Crystal & System & Method & Remark & Result \\
\hline
O-site F dopant in amorphous InGaZnO (In/Ga/Zn = 1/3/2) & site: O, original bonds: O–Ga 1.85 Å, O–Ga 1.87 Å, O–Ga 1.89 Å & r2SCAN meta-GGA & a learned potential made the glass; not checked against measurements; one site in one model; the ion has left its site, so it's more like an interstitial near a neutral vacancy & (-/+) charge transition level below the CBM -0.21 eV \\
interstitial O in loosely packed, low-density amorphous InGaZnO$_{4}$ (5.53 g/cm³) & at a site where it rests at charge 0 as a peroxide ion, with O bonded to Zn at 1.89 Å, In at 2.10 Å, and O bonded to Ga at 1.88 Å, Zn at 2.13 Å & HSE06 (relaxed in HSE06) & a learned potential made the glass; not checked against measurements, and a related check on crystals missed; the RPA puts such levels lower in energy; one site in one model; includes a lasting rearrangement of the glass & (2-/0) charge transition level below the CBM 0.88 eV \\
N on O's site in amorphous In-Ga-Zn oxide (In:Ga:Zn = 3:2:1) & at an O site originally bonded to Ga at 1.82 Å, Zn at 1.88 Å, In at 2.14 Å & HISS & a learned potential made the glass; not checked against measurements, and a related check on crystals missed; one site in one model & (-/+) charge transition level below the CBM 0.26 eV; (-/+) charge transition level above the VBM 3.12 eV \\
interstitial O in a non-crystalline In-Ga-Zn mixed oxide (In:Ga:Zn = 10:1:1 by moles of metal) & site relaxing to a peroxide at q = 0, first O: d(O–In) = 2.23, 2.25 Å, second O: d(O–Zn) = 1.97 Å, d(O–In) = 2.26, 2.41 Å & HSE06 hybrid DFT & a learned potential made the glass; not checked against measurements, and a related check on crystals missed; a single hole may be bound too weakly; one site in one model & (-/0) charge transition level below the CBM 0.15 eV; (2-/-) charge transition level below the CBM 0.61 eV; (-/0) charge transition level above the VBM 1.93 eV; (2-/-) charge transition level above the VBM 1.46 eV \\
hydrogen interstitial defect in a-Ga-Zn-O, Ga/Zn = 2/1 & number of atoms: 168, sample index: 5 & HSE06 (relaxed in HSE06) & a learned potential made the glass; not checked against measurements; the RPA puts such levels lower in energy & E$_{CBM}$ − ε(+1/-1) for the lowest-energy site at each q (hydride only at q = -1) 0.29 eV; energy separation E$_{C}$ − E$_{T}$ for the +1/-1 transition between the lowest-energy sites of the two charge states 0.29 eV \\
one F atom replacing one O atom in a-Ga$_{2}$O$_{3}$ & site: O, original bonds: O–Ga 1.81 Å, O–Ga 1.87 Å, O–Ga 1.92 Å & HSE06 (relaxed in HSE06) & a learned potential made the glass; not checked against measurements; one site in one model; includes a lasting rearrangement of the glass & (-/+) charge transition level below the CBM 0.12 eV \\
interstitial O in a non-crystalline In-Ga-Zn mixed oxide (In:Ga:Zn = 5:1:3 by moles of metal) & at a site where it rests at charge 0 as a peroxide ion, with O bonded to Ga at 1.92 Å, In at 2.46 Å, In at 2.61 Å, and O bonded to Zn at 2.11 Å, In at 2.15 Å & r2SCAN meta-GGA & a learned potential made the glass; not checked against measurements, and a related check on crystals missed; a single hole may be bound too weakly; one site in one model & (-/0) charge transition level below the CBM 0.68 eV; (2-/-) charge transition level below the CBM 0.67 eV; (-/0) charge transition level above the VBM 0.31 eV; (2-/-) charge transition level above the VBM 0.32 eV \\
O-site vacancy in amorphous quaternary In–Ga–Zn–O, In:Ga:Zn = 4:2:3 & number of atoms: 168, sample index: 3 & HSE06 (relaxed in HSE06) & a learned potential made the glass; not checked against measurements; the RPA puts such levels lower in energy; corrected for the glass's own relaxation & energy separation E$_{C}$ − E$_{T}$ for the +2/0 transition between the lowest-energy sites of the two charge states -0.32 eV \\
V_O in a-Ga-Zn-O (Ga:Zn = 1:5) & per-site values, averaged & HISS & a learned potential made the glass; not checked against measurements & (0/2+) charge transition level below the CBM 0.67 eV; thermodynamic transition level ε(+2/0) measured downwards from the CBM, after any downhill hop in each charge state 0.46 eV; +2/0 transition level below the conduction band, with both charges kept at one site 0.75 eV \\
substitutional N on the O site in amorphous In-Ga-O (In:Ga = 1:5) & O site, first coordination shell in the undefected structure: 2 Ga (1.82, 1.85 Å) + 1 In (2.13 Å) & HISS & a learned potential made the glass; not checked against measurements, and a related check on crystals missed; one site in one model & (-/+) charge transition level below the CBM 1.81 eV; (-/+) charge transition level above the VBM 2.23 eV \\
O-site vacancy in amorphous quaternary In–Ga–Zn–O, In:Ga:Zn = 1:4:1 & per-site values, averaged & HISS & a learned potential made the glass; not checked against measurements; some of its traps are shallow in r2SCAN, and may ionise in a larger cell & (0/2+) charge transition level below the CBM 0.50 eV; thermodynamic transition level ε(+2/0) measured downwards from the CBM, after any downhill hop in each charge state 0.45 eV; +2/0 transition level below the conduction band, with both charges kept at one site 0.66 eV \\
O-site F dopant in amorphous InGaZnO (In/Ga/Zn = 3/1/2) & site: O, original bonds: O–In 2.09 Å, O–In 2.10 Å, O–In 2.15 Å & r2SCAN meta-GGA & a learned potential made the glass; not checked against measurements; one site in one model; in a larger cell the conduction band may take its electrons; includes a lasting rearrangement of the glass & (-/+) charge transition level below the CBM -0.75 eV \\
O-site F dopant in amorphous InGaZnO (In/Ga/Zn = 5/1/6) & O site, d(O–Zn) = 1.91, 1.93, 1.94, 1.98 Å in the pristine structure & HSE06 hybrid DFT & a learned potential made the glass; not checked against measurements; one site in one model; in a larger cell the conduction band may take its electrons & (-/+) charge transition level below the CBM -0.56 eV \\
substitutional N on the O site in amorphous In-Ga-O (In:Ga = 2:1) & O site, first coordination shell in the undefected structure: 2 Ga (1.86, 1.94 Å) + 1 In (2.26 Å) & DD-PBE0 & a learned potential made the glass; not checked against measurements, and a related check on crystals missed; a single hole may be bound too weakly; one site in one model & (0/+) charge transition level below the CBM 0.43 eV; (-/0) charge transition level below the CBM 1.25 eV; (0/+) charge transition level above the VBM 2.72 eV; (-/0) charge transition level above the VBM 1.91 eV \\
interstitial O in a non-crystalline In-Ga-Zn mixed oxide (In:Ga:Zn = 2:3:1 by moles of metal) & site of a peroxide dumbbell at defect charge 0, one O lying 1.97 Å from Ga and 2.33 and 2.58 Å from two In, its partner 2.29 and 2.43 Å from two In & r2SCAN meta-GGA & a learned potential made the glass; not checked against measurements, and a related check on crystals missed; the RPA puts such levels lower in energy; one site in one model & (2-/0) charge transition level below the CBM 1.07 eV \\
F on O's site in amorphous In-Ga-Zn oxide (In:Ga:Zn = 1:3:6) & at an O site originally bonded to Ga at 1.87 Å, Zn at 1.97 Å, Zn at 2.05 Å, Zn at 2.05 Å & r2SCAN meta-GGA & a learned potential made the glass; not checked against measurements; one site in one model; in a larger cell the conduction band may take its electrons; the ion has left its site, so it's more like an interstitial near a neutral vacancy; includes a lasting rearrangement of the glass & (-/+) charge transition level below the CBM -0.94 eV \\
interstitial H in a non-crystalline In-Ga-Zn mixed oxide (In:Ga:Zn = 1:2:1 by moles of metal) & per-site values, averaged & DD-PBE0 & a learned potential made the glass; not checked against measurements & (+1/-1) CTL below the CBM (hydridic H only at charge -1) -0.21 eV \\
substitutional Cl on the O site in amorphous In-Ga-O (In:Ga = 3:1) & O site, first coordination shell in the undefected structure: 2 Ga (1.84, 1.88 Å) + 1 In (2.18 Å) & HSE06 hybrid DFT & a learned potential made the glass; not checked against measurements; one site in one model; the ion has left its site, so it's more like an interstitial near a neutral vacancy & (-/+) charge transition level below the CBM -0.74 eV \\
O-site N dopant in amorphous InGaZnO (In/Ga/Zn = 3/1/1) & on O site, pre-defect bond distances to Zn/In/In = 1.91/2.02/2.03 Å & HISS & a learned potential made the glass; not checked against measurements, and a related check on crystals missed; one site in one model & (-/+) charge transition level below the CBM 0.84 eV; (-/+) charge transition level above the VBM 2.28 eV \\
O-site vacancy in amorphous quaternary In–Ga–Zn–O, In:Ga:Zn = 1:1:4 & number of atoms: 156, sample index: 6 & DD-PBE0 & a learned potential made the glass; not checked against measurements & energy separation E$_{C}$ − E$_{T}$ for the +2/0 transition between the lowest-energy sites of the two charge states 0.05 eV \\
N on O's site in amorphous In-Ga oxide (In:Ga = 1:2) & at an O site originally bonded to Ga at 1.83 Å, In at 2.06 Å, In at 2.15 Å & DD-PBE0 & a learned potential made the glass; not checked against measurements, and a related check on crystals missed; one site in one model & (-/+) charge transition level below the CBM 1.39 eV; (-/+) charge transition level above the VBM 2.53 eV \\
substitutional F on the O site in amorphous In-Zn-O (In:Zn = 5:1) & O site, d(O–In) = 2.08, 2.17, 2.28, 2.29 Å in the pristine structure & DD-PBE0 & a learned potential made the glass; not checked against measurements; one site in one model & (-/+) charge transition level below the CBM -0.44 eV \\
interstitial O$_{2}$ in an amorphous In–Ga–Zn oxide with atomic ratio In:Ga:Zn = 2:1:1 & adjacent to a void, where the charge 0 state is a triplet O$_{2}$ molecule with one O bound to Zn (2.49 Å) and one bound to no metal & DD-PBE0 & a learned potential made the glass; not checked against measurements, and a related check on crystals missed; one site in one model; includes a lasting rearrangement of the glass & (2-/0) charge transition level below the CBM 0.73 eV; (2-/-) charge transition level below the CBM 0.68 eV \\
F on O's site in amorphous Ga-Zn oxide (Ga:Zn = 1:2) & at an O site originally bonded to Ga at 1.87 Å, Zn at 1.99 Å, Zn at 2.20 Å, Zn at 2.21 Å & HISS & a learned potential made the glass; not checked against measurements; one site in one model & (-/+) charge transition level below the CBM 0.19 eV \\